{"compound": "copper zinc molybdenum oxide CuZnMo2O8", "space_group": "P1, No. 1", "method": "r2SCAN", "single-crystal elastic constant C24 [GPa]": 10.4, "single-crystal elastic constant C25 [GPa]": 0.3, "single-crystal elastic constant C26 [GPa]": 2.7, "single-crystal elastic constant C34 [GPa]": 18.3, "single-crystal elastic constant C35 [GPa]": 2.2, "single-crystal elastic constant C36 [GPa]": 3.9}
{"compound": "intermetallic CuAu8", "space_group": "I4/mmm, No. 139", "method": "r2SCAN", "single-crystal elastic constant C11 [GPa]": 188, "single-crystal elastic constant C12 [GPa]": 130, "single-crystal elastic constant C13 [GPa]": 147, "single-crystal elastic constant C33 [GPa]": 170, "single-crystal elastic constant C44 [GPa]": 28.7, "single-crystal elastic constant C66 [GPa]": 13.0}
{"compound": "NiCu3Al4", "space_group": "P4/mmm", "method": "r2SCAN", "single-crystal elastic constant C11 [GPa]": 173, "single-crystal elastic constant C12 [GPa]": 137, "single-crystal elastic constant C13 [GPa]": 136, "single-crystal elastic constant C33 [GPa]": 165, "single-crystal elastic constant C44 [GPa]": 111, "single-crystal elastic constant C66 [GPa]": 104}
{"compound": "intermetallic La2Pd4CuGa3", "space_group": "P-4m2, No. 115", "method": "r2SCAN", "single-crystal elastic constant C11 [GPa]": 131, "single-crystal elastic constant C12 [GPa]": 81.8, "single-crystal elastic constant C13 [GPa]": 104, "single-crystal elastic constant C33 [GPa]": 131, "single-crystal elastic constant C44 [GPa]": 26.7, "single-crystal elastic constant C66 [GPa]": 7.2}
{"compound": "Ti3ON", "space_group": "R3c, No. 161", "method": "r2SCAN", "single-crystal elastic constant C11 [GPa]": 417, "single-crystal elastic constant C12 [GPa]": 121, "single-crystal elastic constant C13 [GPa]": 148, "single-crystal elastic constant C33 [GPa]": 391, "single-crystal elastic constant C44 [GPa]": 109, "single-crystal elastic constant C14 [GPa]": -8.2}
{"compound": "RbK2YV2O8", "space_group": "P-3m1", "method": "r2SCAN", "single-crystal elastic constant C11 [GPa]": 117, "single-crystal elastic constant C12 [GPa]": 33.3, "single-crystal elastic constant C13 [GPa]": 23.2, "single-crystal elastic constant C33 [GPa]": 76.9, "single-crystal elastic constant C44 [GPa]": 21.6, "single-crystal elastic constant C14 [GPa]": -7.2}
{"compound": "calcium magnesium oxide CaMgO2", "space_group": "Pmmn, No. 59", "method": "r2SCAN", "single-crystal elastic constant C44 [GPa]": 92.7, "single-crystal elastic constant C55 [GPa]": 78.7, "single-crystal elastic constant C66 [GPa]": 97.0}
{"compound": "NiNb2O6", "space_group": "C2/m", "method": "r2SCAN+U", "single-crystal elastic constant C44 [GPa]": 70.1, "single-crystal elastic constant C55 [GPa]": 115, "single-crystal elastic constant C66 [GPa]": 64.9, "single-crystal elastic constant C15 [GPa]": 22.9, "single-crystal elastic constant C25 [GPa]": 50.2, "single-crystal elastic constant C35 [GPa]": 31.3}
{"compound": "lanthanum nickel platinum nitride La2NiPtN", "space_group": "P2_1/m, No. 11", "method": "r2SCAN", "single-crystal elastic constant C46 [GPa]": 8.2}
{"compound": "Sr2PrCu2GaO7", "space_group": "Ima2", "method": "r2SCAN", "single-crystal elastic constant C44 [GPa]": 63.5, "single-crystal elastic constant C55 [GPa]": 52.0, "single-crystal elastic constant C66 [GPa]": 57.5}
{"compound": "RbCdI3·H2O", "space_group": "Cc, No. 9", "method": "r2SCAN+rVV10", "single-crystal elastic constant C44 [GPa]": 4.9, "single-crystal elastic constant C55 [GPa]": 6.3, "single-crystal elastic constant C66 [GPa]": 5.6, "single-crystal elastic constant C15 [GPa]": -0.5, "single-crystal elastic constant C25 [GPa]": 0.2, "single-crystal elastic constant C35 [GPa]": -0.6}
{"compound": "C12H10N2O", "space_group": "Pc, No. 7", "method": "r2SCAN+rVV10", "single-crystal elastic constant C44 [GPa]": 14.8, "single-crystal elastic constant C55 [GPa]": 6.3, "single-crystal elastic constant C66 [GPa]": 8.8, "single-crystal elastic constant C15 [GPa]": 3.8, "single-crystal elastic constant C25 [GPa]": -2.2, "single-crystal elastic constant C35 [GPa]": 0.0}
{"compound": "barium silver gold silicide Ba2AgAu4Si3", "space_group": "P-4m2, No. 115", "method": "r2SCAN", "single-crystal elastic constant C11 [GPa]": 116, "single-crystal elastic constant C12 [GPa]": 59.2, "single-crystal elastic constant C13 [GPa]": 73.1, "single-crystal elastic constant C33 [GPa]": 118, "single-crystal elastic constant C44 [GPa]": 29.8, "single-crystal elastic constant C66 [GPa]": 21.3}
{"compound": "Sc3Ir", "space_group": "Pnma", "method": "r2SCAN", "single-crystal elastic constant C44 [GPa]": 34.0, "single-crystal elastic constant C55 [GPa]": 35.1, "single-crystal elastic constant C66 [GPa]": 44.6}
{"compound": "DyRu2Si2", "space_group": "I4/mmm", "method": "r2SCAN", "single-crystal elastic constant C11 [GPa]": 289, "single-crystal elastic constant C12 [GPa]": 128, "single-crystal elastic constant C13 [GPa]": 101, "single-crystal elastic constant C33 [GPa]": 241, "single-crystal elastic constant C44 [GPa]": 77.4, "single-crystal elastic constant C66 [GPa]": 127}
{"compound": "AsO2", "space_group": "P-1, No. 2", "method": "r2SCAN+rVV10", "single-crystal elastic constant C45 [GPa]": 9.1, "single-crystal elastic constant C46 [GPa]": -4.7, "single-crystal elastic constant C56 [GPa]": -9.2}